gaseous GeH2Cl2, name: dichlorogermane by ωB97M-V//ωB97X-D3(BJ) → Cl 3p share of the orbital emptied by vertical ionization 70 %, H 1s share of the orbital emptied by vertical ionization 25 %, root-mean-square radius of the orbital emptied by vertical ionization 2.1 Å
gaseous SnCl2(NHMe2), name: dichloro(dimethylamine)tin by ωB97M-V//ωB97X-D3(BJ) → Cl 3p share of the orbital emptied by vertical ionization 36 %, Sn 5s share of the orbital emptied by vertical ionization 31 %, Sn 5p share of the orbital emptied by vertical ionization 23 %, N 2p share of the orbital emptied by vertical ionization 6 %, root-mean-square radius of the orbital emptied by vertical ionization 2.1 Å